First-principles data

a-HfO2 carrying 6.7 OH nm⁻², 5.0 nm⁻² of which were then replaced by Cl, recoil ejection of Cl from the surface, Cl knocked outward at 0° to the surface normal, starting 2.01 Å below the highest atom, 3 Cl-Hf bonds to the substrate, 1.19 nm² supercell at 0 K by r²SCAN (remark: not checked against measurements; a learned potential made the glass) -> unrelaxed binding energy of Cl (cost of removal as a neutral atom, all atoms fixed) 5.64 eV